First-principles data

According to DFT-HSE06, GaLi<sub>3</sub>Ca<sub>2</sub> (Cm) has a mean density of states in a window of roughly ±0.2 eV centred on E<sub>F</sub> of 0.458 states/eV per atom.
At the v2-sregTM level, AlAg<sub>5</sub> (P4/mmm) (+0.75% uniaxial strain along [100]) shows a mean density of states in a window of roughly ±0.2 eV centred on E<sub>F</sub> of 0.287 states/eV per atom.
According to DFT-r2SCAN, Ag<sub>3</sub>ZnPt<sub>4</sub>La<sub>2</sub> (C222) (-2% biaxial strain in the (100) plane) has a mean density of states in a window of roughly ±0.2 eV centred on E<sub>F</sub> of 0.358 states/eV per atom, an elastic strain energy of 8.897 meV atom⁻¹ and a ⟨σ<sub>∥</sub>⟩ (tension positive) of -3.366 GPa.
According to DFT-HSE06, AlIn (P2<sub>1</sub>/m) (on the lattice of InSn) has a mean density of states in a window of roughly ±0.2 eV centred on E<sub>F</sub> of 0.404 states/eV per atom and a mean Fermi velocity ⟨v<sub>F</sub>⟩ of 12.44 10⁵ m/s.
At the HSE12s+SOC level, LaBa<sub>3</sub>C<sub>4</sub> (I4/mmm) (on the lattice of Ba3LaO4) (remark: doubtful: a missing or small moment may come from starting with too little spin, or none) shows a mean density of states in a window of roughly ±0.2 eV centred on E<sub>F</sub> of 0.625 states/eV per atom.
At the LAK level, In<sub>2</sub>AuZr (P4/mmm) shows a mean density of states in a window of roughly ±0.2 eV centred on E<sub>F</sub> of 0.393 states/eV per atom and a mean Fermi velocity ⟨v<sub>F</sub>⟩ of 6.105 10⁵ m/s.
According to DFT-r2SCAN, Sn<sub>2</sub>Cu<sub>2</sub>InAg<sub>3</sub> (Amm2) (on the lattice of Ag3AuCu2Sn2) has a mean density of states in a window of roughly ±0.2 eV centred on E<sub>F</sub> of 0.249 states/eV per atom.
At the OFR2 level, ZrC (P6/mmm) shows a mean density of states in a window of roughly ±0.2 eV centred on E<sub>F</sub> of 0.466 states/eV per atom.
At the DFT-PBEsol level, Sc<sub>2</sub>SeO (R-3m) shows a mean density of states in a window of roughly ±0.2 eV centred on E<sub>F</sub> of 0.197 states/eV per atom, a mean Fermi velocity ⟨v<sub>F</sub>⟩ of 2.713 10⁵ m/s, a Voigt–Reuss–Hill shear modulus of 80.25 GPa, a polycrystalline Young's modulus (Hill) of 198.3 GPa, a C<sub>11</sub> of 227.3 GPa and a C<sub>12</sub> of 69.93 GPa.
According to DFT-HSE06, GaHf<sub>4</sub>PC<sub>2</sub> (P-6m2) has a mean density of states in a window of roughly ±0.2 eV centred on E<sub>F</sub> of 0.269 states/eV per atom, a Voigt–Reuss–Hill shear modulus of 122.0 GPa, a polycrystalline Young's modulus (Hill) of 293.9 GPa, a C<sub>11</sub> of 320.1 GPa, a C<sub>12</sub> of 79.71 GPa and a C<sub>13</sub> of 96.29 GPa.
According to PBEsol+D3(BJ), BGa4P4Sb (R3m) has a mean density of states in a window of roughly ±0.2 eV centred on E<sub>F</sub> of 0.112 states/eV per atom.
According to rVV10, TaZrMoS6 (P3m1) has a mean density of states in a window of roughly ±0.2 eV centred on E<sub>F</sub> of 0.429 states/eV per atom, a Voigt–Reuss–Hill shear modulus of 25.23 GPa, a polycrystalline Young's modulus (Hill) of 64.99 GPa, a C<sub>11</sub> of 165.2 GPa, a C<sub>12</sub> of 62.92 GPa and a C<sub>13</sub> of 11.62 GPa.
According to r2SCAN+rVV10, HfTiMoAu (P4mm) (remark: doubtful) has a mean density of states in a window of roughly ±0.2 eV centred on E<sub>F</sub> of 0.725 states/eV per atom.
According to r2SCAN-L, CdPd<sub>2</sub>Pt (P4/mmm) has a mean density of states in a window of roughly ±0.2 eV centred on E<sub>F</sub> of 0.895 states/eV per atom and a mean Fermi velocity ⟨v<sub>F</sub>⟩ of 3.613 10⁵ m/s.
At the DFT (LDA) level, In<sub>2</sub>HfY<sub>2</sub> (Immm) shows a mean density of states in a window of roughly ±0.2 eV centred on E<sub>F</sub> of 1.111 states/eV per atom.
According to PBEsol+SOC, Nb2W3Mo4 (P-3m1) has a mean density of states in a window of roughly ±0.2 eV centred on E<sub>F</sub> of 0.482 states/eV per atom.
According to rVV10, Hf<sub>2</sub>PSe<sub>2</sub> (R-3m) has a mean density of states in a window of roughly ±0.2 eV centred on E<sub>F</sub> of 0.309 states/eV per atom, a Voigt–Reuss–Hill shear modulus of 30.54 GPa, a polycrystalline Young's modulus (Hill) of 76.41 GPa, a C<sub>11</sub> of 143.7 GPa, a C<sub>12</sub> of 36.51 GPa and a C<sub>13</sub> of 20.04 GPa.
At the SCAN+rVV10 level, AlNi<sub>2</sub>Mo (P4/mmm) (+3% shear strain between [110] and [001]) shows a mean density of states in a window of roughly ±0.2 eV centred on E<sub>F</sub> of 0.760 states/eV per atom, a mean Fermi velocity ⟨v<sub>F</sub>⟩ of 3.818 10⁵ m/s, an elastic strain energy of 5.393 meV atom⁻¹ and a τ<sub>shear</sub> of 4.773 GPa.
At the DFT (LDA) level, Cu<sub>2</sub>Zn<sub>3</sub>Y (Cmmm) shows a mean density of states in a window of roughly ±0.2 eV centred on E<sub>F</sub> of 0.487 states/eV per atom.
According to MS-PBEl, RhCu2Al (F-43m) has a mean density of states in a window of roughly ±0.2 eV centred on E<sub>F</sub> of 0.425 states/eV per atom and a mean Fermi velocity ⟨v<sub>F</sub>⟩ of 6.485 10⁵ m/s.
According to DFT-PBEsol, TaLaSi (P4/nmm) (remark: doubtful) has a mean density of states in a window of roughly ±0.2 eV centred on E<sub>F</sub> of 0.649 states/eV per atom.
According to HISS, Zn<sub>4</sub>LaCa (Imm2) has a mean density of states in a window of roughly ±0.2 eV centred on E<sub>F</sub> of 0.546 states/eV per atom.
According to HSE12, ZrGe (Cmcm) (+3% biaxial strain in the (001) plane) has a mean density of states in a window of roughly ±0.2 eV centred on E<sub>F</sub> of 0.256 states/eV per atom, a mean Fermi velocity ⟨v<sub>F</sub>⟩ of 5.431 10⁵ m/s, an elastic strain energy of 24.39 meV atom⁻¹ and a ⟨σ<sub>∥</sub>⟩ (tension positive) of 6.624 GPa.
According to AM05, AlB2-type TiB<sub>2</sub> has a mean density of states in a window of roughly ±0.2 eV centred on E<sub>F</sub> of 0.127 states/eV per atom.
At the DFT-PBEsol level, W<sub>4</sub>Ta (R-3m) (+1% biaxial strain in the (11-20) plane) shows a mean density of states in a window of roughly ±0.2 eV centred on E<sub>F</sub> of 0.387 states/eV per atom, an elastic strain energy of 4.580 meV atom⁻¹ and a ⟨σ<sub>∥</sub>⟩ (tension positive) of 4.589 GPa.
According to r2SCAN+SOC, SnScMg<sub>2</sub> (P4/mmm) (+2.4% biaxial strain in the (001) plane, other dimensions held) has a mean density of states in a window of roughly ±0.2 eV centred on E<sub>F</sub> of 0.367 states/eV per atom, a mean Fermi velocity ⟨v<sub>F</sub>⟩ of 6.545 10⁵ m/s, an elastic strain energy of 11.85 meV atom⁻¹ and a ⟨σ<sub>∥</sub>⟩ (tension positive) of 3.458 GPa.
According to DFT-HSE06, CoLuC<sub>2</sub> (Amm2) (+1.5% shear strain between [001] and [010]) has a mean density of states in a window of roughly ±0.2 eV centred on E<sub>F</sub> of 0.172 states/eV per atom, an elastic strain energy of 1.232 meV atom⁻¹ and a τ<sub>shear</sub> of 2.324 GPa.
At the WC level, La<sub>2</sub>AsO<sub>2</sub> (I4/mmm) (on the lattice of Y2AsO2) shows a mean density of states in a window of roughly ±0.2 eV centred on E<sub>F</sub> of 0.283 states/eV per atom.
At the DFT-r2SCAN level, Ta<sub>3</sub>Nb (Immm) (at 8 GPa) shows a mean density of states in a window of roughly ±0.2 eV centred on E<sub>F</sub> of 1.232 states/eV per atom and a mean Fermi velocity ⟨v<sub>F</sub>⟩ of 4.790 10⁵ m/s.
According to PBEsol+SOC, TiIn (P4/mmm) has a mean density of states in a window of roughly ±0.2 eV centred on E<sub>F</sub> of 0.830 states/eV per atom.
At the DFT (LDA) level, In<sub>4</sub>RhIrSr<sub>2</sub> (Amm2) shows a mean density of states in a window of roughly ±0.2 eV centred on E<sub>F</sub> of 0.545 states/eV per atom.
According to DFT-PBEsol, TaZnGaMg (I-4m2) has a mean density of states in a window of roughly ±0.2 eV centred on E<sub>F</sub> of 0.773 states/eV per atom, a mean Fermi velocity ⟨v<sub>F</sub>⟩ of 3.330 10⁵ m/s, a Voigt–Reuss–Hill shear modulus of 53.78 GPa, a polycrystalline Young's modulus (Hill) of 139.0 GPa, a C<sub>11</sub> of 169.6 GPa and a C<sub>12</sub> of 63.06 GPa.